First-principles data

[PBEsol ΔSCF on r²SCAN+rVV10 geometries] (101) surface of α-cristobalite SiO₂ with a single-silanol density of 4.9 nm⁻², V atom (in ClH2NOV; bonded to O, N and Cl, and to O of the surface) of the adsorbed product of the step O-VOCl2* + NH3 → O-VOCl(NH2)* + HCl (earlier: VOCl3 binds at O-H and loses Cl as HCl), surface coverage 0.61 nm⁻² (remark: not checked against measurements; the product may have lower forms; less sure, as electrons probably drifted into a level that the hole pulls down; less sure for a transition metal in a compound): ΔE_b(V 2p3/2) relative to the V site with bonds to O and 3 Cl in an isolated VOCl₃ molecule = -1.24 eV